Computed values

| crystal | system | theory | remark | VBM depth below vacuum [eV] |
|---|---|---|---|---|
| Cd2AsI | 2D sheet | DFT (LDA) | doubtful | 4.21 |
| InSe | sheet | DFT-r2SCAN | - | 5.66 |
| Bi2Br3I3 | 2D sheet, in-plane uniaxial ε = +2.4%, ⊥ shortest lattice translation | DFT-PBE | doubtful | 6.78 |
| ScGe2SbS5 | 2D sheet, +1% in-plane biaxial strain | DFT-PBE | doubtful | 6.49 |